formula & symmetry & case & theory & result \\
\hline
rhombohedral ordered Ga0.5Al0.5P & R-3m & biaxially strained by +3% in the (0001) plane, cell otherwise fixed & r2SCAN & wavenumber of the lowest-lying optical phonon at the Brillouin zone centre (negative if imaginary) 38.56 cm^-1 \\
orthorhombic BaCdF4 & Cmcm & - & r2SCAN+D3(BJ) & theoretical smallest valence-to-conduction band gap at the same k-point 4.498 eV \\
rhombohedral Mg3BeSTe3 & R3m & - & r2SCAN & hole effective mass (harmonic mean over directions) 0.570 m₀ \\
tetragonal Ag10CoNi & I4/mmm & - & PET-OMat-S (machine-learned potential) & volume 16.7 Å³/atom \\